Cu17Y2 [#166] was studied in DFT (r2SCAN), where its shear modulus equals 46.1 GPa and its Young's modulus equals 124 GPa.
IrNiSi [#62] was studied in DFT (LDA), where its volume equals 12 Å³/atom.
MnY6Te2 [#189] was studied in DFT (r2SCAN), where its shear modulus equals 32 GPa and its Young's modulus equals 81 GPa.
Ga2InP3 [#44] was studied in r2SCAN+rVV10, where its volume equals 22 Å³/atom.
Co3P6O20 [C2221] was studied in r2SCAN+U, where its density equals 2.78 g/cm³ and its energy above competing phases equals 88 meV/atom.
RuCu3O6 [#148] was studied in r2SCAN+DMFT at 600 K, where its resistivity's change with a tenth of the assumed scattering rate equals 10 %, its paramagnet's electronic thermal conductivity at 600 K by DMFT equals 4.6 W/(m K) and its paramagnet's power factor at 600 K by DMFT equals 1.6 μW/(cm K²).
SnBeAsP [#9] was studied in hybrid DFT (HSE06), where its calculated band gap equals 1.4 eV.
baryte (BaSO4) was studied in DFT (r2SCAN), where its bulk modulus equals 59 GPa. Measurements on BaSO4 (Pnma) find a bulk modulus of 54.5 GPa (barite).
Within DFT (r2SCAN), TiCr2S4 [#12] is found to have a bulk modulus of 79 GPa.
Within HSE06 with spin-orbit coupling, Hg2SnSiAs4 [I-4] is found to have a separation of the Weyl points nearest the Fermi level by HSE06 of 0.00 Å⁻¹ and a log10 of the conduction electrons per cm³ at 300 K by HSE06 of 17.6.
Within r2SCAN+rVV10, HgPdSr2 [#225] is found to have a volume of 28 Å³/atom.
Within DFT (r2SCAN), (C5H5NBr)(BF4) [C2/c] is found to have a density of 1.97 g/cm³, an energy above competing phases of 164 meV/atom and a cohesive energy of 4.83 eV/atom.